Formula; System; Theory; Remark; Thermodynamically stable charge state over the entire 4H-SiC band gap [e]
C on Si's site near the interface of SiO2 on the polar faces of 4H-SiC (model 3); 5.8 Å into the 4H-SiC from interface 1, the Si face, (0001), of 4H-SiC against SiO2, at a site bonded to 4 C; HSE06; "one site in one model; shallow levels aren't counted"; 0.00